Formula & System & Method & d_Mo-Si (new bond, product state) [Å] & d_Cl-Si (new bond, product state) [Å] \\
\hline
H-terminated Si(100)-(2×1), one H per surface dimer atom & reaction MoCl5 → MoCl4* + Cl* (opening one of the surface's Si-Si bonds), lateral cell area: 1.18 nm² & r2SCAN+rVV10 & 2.47 & 2.07 \\